Calculated properties

thermal Ir ALD on Ir(111) using (MeCp)Ir(CHD) followed by CH$_3$OH, doses: 10 Pa for 2 s then 100 Pa for 10 s, with 5 s purges, chd: 1,3-cyclohexadiene by a mean-field microkinetic model on rev-vdW-DF2 (worse than guessing on published processes) (remark: this model missed its lab check; the model has no sink for the precursor's carbon, so any that stays limits growth; no growth of Ir, with solid C favoured; that may be false, as this functional puts deposition too far uphill) -> net GPC (Ir, 100 °C) 0.00 atoms/nm², net GPC (Ir, 200 °C) 0.00 atoms/nm², net GPC (Ir, 300 °C) 0.00 atoms/nm², net GPC (Ir, 400 °C) 0.00 atoms/nm²